DFT results

Compound & Case & Theory & Remark & Result \\
\hline
Si(100)-(2×1) with coadsorbed NH$_{2}$ and H (one pair per dimer, all NH$_{2}$ along one edge of the dimer row) & band of the rock of CH3 bonded to Si (the highest in wavenumber of 3 such; 3 modes per cell) at the reacting site after the step N-H* + SiMe3(NMe2) → N-SiMe3* + HNMe2, 1.2 nm² per periodic cell & DFT (PBEsol) & the product may have lower forms & intensity-weighted harmonic frequency ΣI_iω_i/ΣI_i 818 cm^-1 \\
amorphous SiO$_{2}$ with 4.1 OH/nm² & band of the antisymmetric Si-O stretch of O bonded to two Si (mixed with the rock of CH3 bonded to N; one mode per cell) at the reacting site after the step O-H* + SiMe3(NMe2) → O-SiMe2(NMe2)* + CH4, 1.5 nm² per periodic cell & DFT (PBEsol) & such values missed their lab check in r2SCAN+rVV10; one small patch, and a learned potential made the glass; the product may have lower forms & wave number (harmonic) 1091 cm^-1 \\